First-principles data

Within PBE+D3(BJ), a neutral Te vacancy in HfSeTe [P3m1] (27-atom cell, from the pure elements) is found to have a formation energy E$_{f}$ of 2.80 eV.
Within SevenNet-l3i5 (machine-learned potential), a neutral vacant nitrogen site (Va$_\text{N}$) (3-fold site) in Al2 In1 N3 [Cmc2$_{1}$] (relative to the pure elements, supercell of 48 atoms) is found to have a formation energy E$_{f}$ of 4.74 eV.
A neutral vacant oxygen site (Va$_\text{O}$) (site 1 of 2) in Ge1 O4 Si1 [C222$_{1}$] (relative to the pure elements, supercell of 24 atoms) was studied in vdW-DF-cx, where its formation energy E$_{f}$ equals 3.85 eV.
Within PET-OMat-S (machine-learned potential), a neutral nickel-on-silicon antisite (Ni$_\text{Si}$) (6-fold site) in Ni1 Pd1 Si2 [P2$_{1}$/m] (relative to the pure elements, supercell of 32 atoms) is found to have a formation energy E$_{f}$ of 1.25 eV.
Within r²SCAN, a neutral vacant zirconium site (Va$_\text{Zr}$) in cubic BZO [Pm-3m] (relative to the pure elements, supercell of 40 atoms) is found to have a formation energy E$_{f}$ of 17.34 eV.
Within DFT-LDA, the neutral copper interstitial (Cu$_\text{i}$) in rock-salt barium sulphide (in the sulfur-rich limit, using a cell of 32 atoms) (remark: doubtful: it includes the strain energy of another functional's geometry) is found to have a formation energy E$_{f}$ of 2.05 eV.
Within GGA-PBE, a neutral P interstitial in InAl2P3 [P3m1] (24-atom cell, from the pure elements) is found to have a formation energy E$_{f}$ of 2.95 eV.
Within r²SCAN, a neutral vacant silicon site (Va$_\text{Si}$) (site 1 of 3) in C5 Si3 Ti2 [P3m1] (relative to the pure elements, supercell of 30 atoms) is found to have a formation energy E$_{f}$ of 7.24 eV.
A neutral vacant tungsten site (Va$_\text{W}$) in Hf1 N2 W1 [P-6m2] (relative to the pure elements, supercell of 36 atoms) was studied in GGA-PBE, where its formation energy E$_{f}$ equals -0.78 eV.
A neutral vacant lead site (Va$_\text{Pb}$) in laurionite-type HPbOBr (relative to the pure elements, supercell of 32 atoms) was studied in PET-OMat-S (machine-learned potential), where its formation energy E$_{f}$ equals 4.18 eV.
A neutral Sb-on-Te antisite (next to 3 Bi and 3 Sb) in a sheet of BiSbTe3 (20-atom cell, from the pure elements) was studied in PET-MAD-S 1.6 (machine-learned potential), where its formation energy E$_{f}$ equals 1.23 eV.
A neutral vacant nitrogen site (Va$_\text{N}$) (next to 3 Mo and 3 W) in Mo1 N3 W2 [P-6m2] (relative to the pure elements, supercell of 24 atoms) was studied in r2SCAN+rVV10 (remark: doubtful: it includes the strain energy of another functional's geometry), where its formation energy E$_{f}$ equals 0.45 eV.
Within MACE-MPA-0 (machine-learned potential), a neutral iron-on-manganese antisite (Fe$_\text{Mn}$) in L21 MnFe$_{2}$Al (relative to the pure elements, supercell of 32 atoms) is found to have a formation energy E$_{f}$ of 0.19 eV.
A neutral As-on-Al antisite (site 2 of 2) in In2Al2BAs5 [P1] (30-atom cell, from the pure elements) was studied in GGA-PBEsol, where its formation energy E$_{f}$ equals 2.10 eV.
The neutral oxygen self-interstitial (O$_\text{i}$) in sodium trivanadate (NaV$_{3}$O$_{8}$) [P2$_{1}$/m] (relative to the pure elements, supercell of 48 atoms) was studied in RPBE (remark: doubtful: it includes the strain energy of another functional's geometry), where its formation energy E$_{f}$ equals 1.06 eV.
The neutral germanium self-interstitial (Ge$_\text{i}$) in Ge1 Ni2 Pd2 Si3 [Pm] (relative to the pure elements, supercell of 32 atoms) was studied in r²SCAN, where its formation energy E$_{f}$ equals 3.01 eV.